When the gas-phase electron-impact dissociative ionization SiF(NH3) + e⁻ → F⁺ + Si(NH3) + 2e⁻ is calculated with ωB97M-V//ωB97X-D3(BJ) (remark: not checked against measurements), the thermochemical onset at 0 K is 23.40 eV.

We ran r2SCAN ΔSCF on HSE06 geometries on a Si atom (bonded to 1 F at 1.60 Å, 1 O at 1.65 Å and 2 Si at 2.30 to 2.32 Å; bonded to the added F; 0.7 Å into the Si from the Si/SiO2 interface at the channel's upper face) at a Si dangling bond (backed by two Si and one O) with added F (charge 0; 0.2 Å into the Si from the Si/SiO2 interface at the channel's upper face) in a stack of HfO2/SiO2 on Si(001) (remark: atoms' shifts narrowly missed their lab check; one small model of the interface; the frozen core made Si's shifts 12% too large in test molecules) and found that its Si 2p CLS vs. the average BE inside defect-free Si is 1.93 eV.

We ran r2SCAN+rVV10 on a free-standing (100) slab of polar orthorhombic (Pca21) ZrO2 with 6 cation layers (polar axis ∥ c, biaxial strain ε = -3%, uncapped) (remark: not checked against measurements) and found that its mean surface M–(μ_2-O) bond distance is 2.00 angstrom, its average Bader charge of surface O_2c is -1.27 e, its mean surface M–(μ_3-O) bond distance is 2.06 angstrom, its average Bader charge of surface O_3c is -1.30 e, its mean surface M–(μ_4-O) bond distance is 2.21 angstrom and its average Bader charge of surface O_4c is -1.34 e.

We ran scalar-relativistic r2SCAN on an isolated pair of neutral Sr and Pd atoms (lowest electronic state found, spin-unrestricted) (remark: spin-contaminated, so the true ground state's may differ) and found that its excess of α over β electrons at an interatomic distance of 0.35 Å is 0.00.

When a P dopant on a Se site in cadmoselite (cadmium(II) selenide) is calculated with hybrid DFT (HSE06) (remark: a lower state may be missing; a further charge may be stable; not checked against measurements), the lowest stable defect charge state is -1 e.

When the reaction CoCp(CO)2 → C7H4CoO2* + H* (by C-H scission; CoCp(CO)2 = dicarbonyl(cyclopentadienyl)cobalt) at a full inhibitor layer of (dimethylamino)trimethylsilane (bound by SiMe3(NMe2) → SiC5H14N* + ½ H2; 1.9 per nm²) on clean (0001) facet of Ru (surface cell area 1.57 nm²) is calculated with optB88-vdW//r2SCAN+rVV10 (remark: not checked against measurements; the inhibitors move aside, over an unknown barrier), the ΔE, separated reactants → adsorbed products is -1.49 eV.

We ran HSE06 ΔSCF on r2SCAN+rVV10 geometries on a C atom (in C6H6N; bonded to H and 2 C; one of 5 alike) of the adsorbed product of the step OH* + aniline → NHPh* + H2O on α-cristobalite SiO2(101) with 4.9 single silanols per nm² (coverage 0.61 per nm²) (remark: not checked against measurements; the product may have lower forms) and found that its core-level C 1s binding-energy shift (relative to C bonded to H and 2 C in gaseous aniline, 1.39 and 1.40 Å from its heavy neighbours) is 0.05 eV.

We ran RPBE on rescaled rev-vdW-DF2 geometries on a subsurface H interstitial in NiAl(110) (Al/Ni termination) (1.4 × 10¹⁴ H atoms/cm², most stable position in the 2.15–4.3 Å depth range) (remark: the same calculation in rev-vdW-DF2 missed its lab check on pure metals) and found that its dissociative absorption energy of gaseous H2 per H atom (negative for exothermic uptake) is 0.89 eV and its energy referenced to hydrogen adsorbed on the surface is 1.10 eV.

When the vapor-phase conversion of TaBr5 and BH3 into TaHBr4 and BH2Br by exchange of ligands is calculated with r2SCAN-D4//ωB97X-D3(BJ) (remark: not checked against measurements), the 298 K reaction enthalpy is 25.5 kJ mol⁻¹.

We ran DFT (r2SCAN) on an O atom (bonded to 4 In; 3.13 Å from the defect) (the lower in coupling of 2 such) at an O vacancy holding two H (charge 0; as two H on metals; the missing O was bonded to 4 In; nearest metals In at 1.8 Å, In at 2.4 Å, In at 2.5 Å, In at 3.1 Å and In at 3.7 Å) in In2O3 (amorphous) (remark: such values missed their lab check; a learned potential made the glass) and found that its ¹⁷O QCC (C_Q) is -2.24 MHz and its quadrupole asymmetry parameter η is 0.51.

We ran rev-vdW-DF2 on the band of the antisymmetric N-C stretch of CH3 bonded to N (mixed with the skeletal bend at Hf bonded to Ge and three N; rock of CH3 bonded to N; 3 modes per cell) at the reacting site after the step Ge-H* + Hf(NMe2)4 → Ge-Hf(NMe2)3* + HNMe2 on H-terminated Ge(100)-(2×1) (one H per dimer atom) (1.3 nm² surface cell) (remark: not checked against measurements; the product may have lower forms) and found that its surface-normal component of the infrared intensity per cell is 17 km/mol.

When C_i near the SiO2/4H-SiC interface, polar (0001) and (000-1) faces (1.0 Å into the amorphous SiO2 from interface 1, the Si face, (0001), of 4H-SiC against SiO2, bonded to 1 H + 1 O + 1 Si at charge +2, bonded to 1 O + 3 Si at charge -2) is calculated with TASK (remark: one site in one model; includes a wider rearrangement of the stack; the defect moves or rebonds away from this site; the same calculation in HSE06 missed its lab check), the U_eff (q = 0) is 4.76 eV and the U_eff (q = -1) is -1.06 eV.

We ran PBE0-D3(BJ)//ωB97X-D3(BJ) on cleavage of the MoF4–OH bond in gas-phase MoF4(OH) (remark: not checked against measurements) and found that its bond dissociation energy (BDE) at 0 K is 3.27 eV.

When the MoOF3 + CH3F abstraction channel of the gas-phase MoOF4 + CH3 reaction is calculated with ωB97X-D3(BJ), the molar activation entropy from infinitely separated reactants along the doublet reaction path at 1 bar and 298 K is -117.7 J/(mol K) and the ZPVE term in the enthalpy barrier for the doublet channel with respect to infinitely separated reactants is 9.3 kJ mol⁻¹.

When MoTe2 (2H polytype, P63/mmc) containing 4.1×10²⁰ Ta atoms per cm³ on 3.12% of its Mo lattice sites (non-SOC calculation, bulk layered phase, ordered array of charge-neutral dopants, undoped lattice constants from r2SCAN+rVV10) is calculated with LAK on r2SCAN+rVV10 geometries (remark: not checked against measurements), the Fermi level position below the VBM in a rigid-band model of the undoped host with the same number of holes is 0.104 eV and the g(EF) of the undoped host in the rigid-band model at equal hole concentration is 7.1e+21 per eV per cm³.

When an O atom (neighbours Zn at 1.93 Å (which has 4 O), Zn at 1.97 Å (3 O), In at 2.18 Å (5 O), In at 2.34 Å (5 O); 2.77 Å from the defect) at an O vacancy (charge 0; the missing O was bonded to 2 In and 1 Zn; nearest metals Zn at 1.7 Å, In at 1.7 Å, In at 2.1 Å, In at 3.2 Å and In at 3.4 Å) in amorphous In-Zn mixed oxide with a molar In-to-Zn ratio of 1:1 is calculated with r2SCAN with a full core hole (remark: such values missed their lab check; a learned potential made the glass), the defect-induced shift of the same atom's O K-edge onset is -0.22 eV and the O K-edge XAS spectral centroid relative to that of the same atom in the absence of the defect is -0.06 eV.

When Fe on Hf's site in monoclinic HfO2 (space group P21/c) (charge -2, spin 2, about C1 symmetry, nucleus: O with 2 Hf at 1.98 to 2.05 Å and 1 Fe at 2.09 Å, 2.09 Å from the atom with the most spin) is calculated with DD-PBE0 on HSE06 geometries, the Fermi contact hyperfine coupling a_iso of ¹⁷O is -10.1 MHz, the axial component of the ¹⁷O hyperfine tensor, (A∥ − A_iso)/2 is -1.53 MHz, the ¹⁷O nuclear quadrupole coupling e²Qq/h is -0.94 MHz and the Voronoi spin population of the atom is 0.039 electrons.

We ran DFT (r2SCAN) on an Al dopant on a Ni site in orthorhombic dinickel silicide (space group #62) (4c Ni position, closest atom Si at 2.32 Å) (remark: not checked against measurements) and found that its relative formation energy of Al (most stable site = 0) under extreme Ni-rich conditions, at which a native defect forms at no energy cost is 2.46 eV, its relative formation energy of Al (most stable site = 0) under extreme Si-rich conditions, at which a native defect forms at no energy cost is 0.00 eV and its formation energy above that of the most favorable Al site, for chemical potentials at the middle of their allowed range is 0.78 eV.

We ran DFT (r2SCAN) on Mn substituting for Al at the metastable form of the Σ5 (310)[001] symmetric tilt grain boundary in θ-CuAl2 (substituting on the most open Al site, one solute atom per 0.91 nm²) (remark: not checked against measurements) and found that its energy change on moving the solute from a substitutional site in bulk CuAl2 to the segregation site is -0.01 eV.

We ran hybrid DFT (HSE06) on O_i in a-In-Zn-O (In:Zn = 1:2) (at a site where it rests at charge 0 as a peroxide ion, with O bonded to Zn at 2.00 Å, Zn at 2.07 Å, In at 2.24 Å, and O bonded to In at 2.19 Å, In at 2.51 Å, Fermi level at the conduction band minimum, against ½O2) (remark: a learned potential made the glass; not checked against measurements, and a related check on crystals missed; a single hole may be bound too weakly; one site in one model; a lower form of another sort isn't counted) and found that its defect formation energy, q = -1 is 0.60 eV.

When a surface Ru atom (bonded to H, 6 Al and 4 Ru; level with the adsorbate-free surface's top heavy atom; one of 2 alike) beside reacted PH3 (split into HP (on Ru) and 2 × H (on Ru)) on clean RuAl(110) slab (coverage 1.00 × 10¹⁴ cm⁻²) is calculated with r2SCAN ΔSCF on r2SCAN+rVV10 geometries (remark: its lab check passed, but had no case like this; other products may be lower), the Ru 3d5/2 binding energy shift relative to the substrate peak is -0.05 eV, the Ru 3d5/2 initial-state shift vs. the substrate line is 0.04 eV and the Ru 3d5/2 final-state shift vs. the substrate line is -0.09 eV.

When Al5W (space group P6322) (0.2 at.% excess W) is calculated with RPBE + dilute-defect thermodynamics (remark: the same calculation in r2SCAN missed its lab check on diffusion in compounds; a lower path may exist), the Ea = E_f + Em for diffusion along [001] mediated by W antisite-vacancy pairs at 300 °C, effective value is 2.90 eV.

When gaseous ZrClBr2 (name: dibromochlorozirconium) is calculated with ωB97M-V//ωB97X-D3(BJ) (remark: a ground state's spin is unsure), the Zr 4d character of the added electron's orbital in the geometry-optimised anion is 83 %, the Br 4p character of the added electron's orbital in the geometry-optimised anion is 11 %, the added-electron orbital character not attributable to occupied free-atom shells (geometry-optimized anion) is 6 % and the r_rms of the extra electron's orbital in the relaxed anion is 1.6 angstrom.

We ran transition-state theory on optB88-vdW//r2SCAN+rVV10 on MoCl5 adsorbed on a full inhibitor layer of 3-hexyne (bound by hexyne → C6H9* + ½ H2; 2.7 per nm²), less one molecule per cell, on clean (111) facet of Cu (at a gas pressure of 10 Pa, in a 1.48 nm² simulation cell) (remark: not checked against measurements; the inhibitors move aside, over an unknown barrier; with estimated vibrations) and found that its base-10 logarithm of the equilibrium fractional coverage of the intact adsorbate at 400 °C, without reactions is 0.0.

We ran DFT (r2SCAN) on the prismatic stacking fault on (11-20) in hexagonal indium monophosphide (space group #186) (fault vector 1/2[1-101]) and found that its normal displacement across the fault (positive for expansion) is 0.271 angstrom.

When a Ni dopant on a Ga site in cubic gallium monoarsenide (q = -1, spin state 2S = 2) is calculated with r2SCAN + T-matrix (remark: not checked against measurements; the defect's scattering is probably a little low; a weak resonance can come from the cell's size; leaves out scattering by the defect's spin or reorientation), the resonance frequency for phonon scattering is 1.4 THz.

When a Br dopant on a Se site in orthorhombic GeAsSe (space group #52) is calculated with r2SCAN+rVV10 with HSE06 band edges (remark: this method missed its lab check on levels), the zero-phonon energy for hole capture at a centre of charge -1 is 1.50 eV, the Franck–Condon shift for hole capture at charge -1 is 0.25 eV, the mean phonon energy ħω for hole capture at q = -1 is 18 meV, the classical barrier for nonradiative hole capture in charge state -1 is 1.55 eV and the full width at half maximum of the emission band at 300 K for hole capture at charge -1 is 0.27 eV.

We ran r2SCAN+rVV10//rev-vdW-DF2 on the fragmentation of the cyclic adsorbate C(CH2CH3)(SiCl)CHCHCHCH into ethyl-Cp and SiCl adspecies on the silicon-terminated (111) facet of CoSi2 (remark: the same calculation in rev-vdW-DF2 missed its lab check) and found that its reaction barrier measured from the adsorbed reactant is 1.06 eV.

When the reaction Mo(PhEt)2 → C16H19Mo* + H* (by C-H scission, on the surface's metal atoms; Mo(PhEt)2 = bis(ethylbenzene)molybdenum) at a full inhibitor layer of trimethoxy(propyl)silane (bound by Si(nPr)(OMe)3 → SiC5H13O2* + CH3O*; 1.7 per nm²), less one molecule per cell, on TiN (100), bare (surface cell area 1.78 nm²) is calculated with r2SCAN+rVV10 (remark: an unconfirmed saddle; its electronic state is in doubt), the length of the reacting C–H bond in the transition-state structure is 1.69 angstrom, the length of the reacting H–Ti bond in the transition-state structure is 2.82 angstrom and the length of the reacting C–Ti bond in the transition-state structure is 2.27 angstrom.

We ran PBEsol (partly with r2SCAN force constants) + T-matrix and Boltzmann transport on a Fe dopant on an Al site in zinc blende aluminium arsenide (space group #216) (neutral defect with 5 unpaired electrons, concentration 1 × 10²⁰ cm⁻³) (remark: the same calculation in r2SCAN missed its lab check; leaves out scattering by the defect's spin or reorientation) and found that its mean defect scattering rate of 0.5 THz phonons is 0.019 ns⁻¹, its mean defect scattering rate of 1 THz phonons is 0.37 ns⁻¹, its mean defect scattering rate of 1.5 THz phonons is 2.5 ns⁻¹, its mean defect scattering rate of 2 THz phonons is 18 ns⁻¹, its mean defect scattering rate of 3 THz phonons is 42 ns⁻¹ and its mean defect scattering rate of 4 THz phonons is 42 ns⁻¹.

We ran CCSD(T)//ωB97X-D3(BJ) on the gas-phase formation of Al(HCOO)F2 and HF from AlF3 and HCOOH by protonolysis (remark: the same calculation in ωB97M-V missed its lab check on activation energies; the saddle lies below the separated products) and found that its activation enthalpy ΔH‡ at 298 K for the singlet pathway from isolated reactants is -46.1 kJ mol⁻¹.

When the gas-phase reaction BCl2(OH) → BCl2 + OH is calculated with a collision-limit estimate on r2SCAN-D4//PBE0-D3(BJ) (remark: not checked against measurements), the common logarithm of an upper bound on the high-pressure-limit rate constant in s⁻¹ at 200 °C is -46.8, the common logarithm of an upper bound on the high-pressure-limit rate constant in s⁻¹ at 300 °C is -35.4 and the common logarithm of an upper bound on the high-pressure-limit rate constant in s⁻¹ at 400 °C is -27.5.